rock-salt SrS [Fm-3m], Li on Sr's site
functional: r²SCAN+rVV10 with HSE06 band edges
photoluminescence linewidth at 300 K for recombination of a conduction-band electron with the defect in charge state 0: 0.41 eV

Br9 Rb1 Ti2 [P2/c, No. 13], interstitial H
functional: HSE06 hybrid DFT
charge-state transition level (1+/0) referenced to the VBM: 1.87 eV
charge-state transition level (1+/0) under the CBM: 0.82 eV
charge-state transition level (0/1-) referenced to the VBM: 1.97 eV
charge-state transition level (0/1-) under the CBM: 0.73 eV